compound	functional	remark	pKa value at 25 °C	Δ_rG° at 25 °C [kJ/mol]
the aqueous equilibrium [WO2Cl2(H2O)2] ⇌ [WO2Cl2(OH)(H2O)]⁻ + H⁺	ωB97M-V/SMD//B3LYP-D4 with 12 explicit outer waters	this method missed its lab check; the method's mean absolute error on like measurements is 1.6 log units	-2.4	-13.6